Calculated properties

a free-standing (-111) film of 5 cation layers cut from monoclinic (P21/c) Hf0.5Zr0.5O2 (Hf and Zr in alternate planes, bare) was studied in one-shot HSE06 on r²SCAN+rVV10 orbitals and geometries (remark: not checked against measurements), where its surface energy (mean of both faces) equals 1.08 J/m2 and its energy relative to the bulk monoclinic (P21/c) phase equals 297.0 meV per cation. a substrate-free ZrO₂ film 6 cation layers thick, cut parallel to the (110) plane of the tetragonal P42/nmc crystal (indexed on a 3.6 × 3.6 × 5.2 Å cell, with 2 × (O added as a peroxide) on each face per 26 Å² cell) was studied in HSE06 on r²SCAN+rVV10 geometries (remark: not checked against measurements), where its surface energy (mean of both faces, relative to the crystal and free O2 at 0 K) equals 1.98 J/m2, its energy relative to the bulk monoclinic (P21/c) phase and free O2 at 0 K equals 641.1 meV per cation, its energy of the crystal that it was cut from relative to the bulk monoclinic (P21/c) phase equals 95.3 meV per cation, its energy change from the bare film (per O added as a peroxide, taking up O2, negative if favorable) equals 0.164 eV, its magnitude of the difference between its faces' vacuum levels equals 0.01 eV and its change in ionisation energy from the bare film (from the bulk band edge, mean of both faces) equals 0.35 eV. Within PBEsol on r²SCAN+rVV10 geometries, a free-standing (110) film of 8 cation layers cut from monoclinic (P21/c) HfO2 (with 1 × (O replaced by NH) on each face per 38 Å² cell) (remark: not checked against measurements) is found to have a surface energy (mean of both faces, relative to the crystal and free NH3 and H2O at 0 K) of 1.98 J/m2, an energy relative to the bulk monoclinic (P21/c) phase and free NH3 and H2O at 0 K of 584.3 meV per cation and an energy change from the bare film (per O replaced by NH, taking up NH3 and giving off H2O, negative if favorable) of 1.057 eV.